When Zr3ON2 (P-3m1) is calculated with r2SCAN, the calculated density is 7.30 g/cm^3, the formation energy ΔEcp relative to the most competing phases is 120 meV per atom and the total density of states (TDOS) at EF is 0.41 per eV per atom.
We ran r²SCAN, averaged at 300 K on LiBiOI2 (P4/nmm) and found that its average effective mass of holes is 1.04 m_0.